First-principles data

crystal & symmetry & case & functional & remark & result \\
\hline
cubic Al & Fm-3m & randomly distributed Ga_Al substitutional defects, N_defects/N_sites = 25.0/100 & LDA on PBEsol geometries & a cell changed shape, which a film might not allow & N(EF) 0.41 states/(eV atom) \\
OH-terminated α-cristobalite SiO2(101) with 4.9 single Si-OH groups per nm² & - & band of the rock of CH3 bonded to Si (the highest in wavenumber of 3 such; 3 modes per cell) at the reacting site before the step O-SiMe3* + [AlMe2(OiPr)]2 → O-Al2Me3(OiPr)2* + SiMe4 (earlier: SiMe3(NMe2) binds at O-H and loses NMe2 as HNMe2), 1.6 nm² per periodic cell & r2SCAN+rVV10 & not checked against measurements & infrared intensity per cell for polarization perpendicular to the surface 18 km/mol \\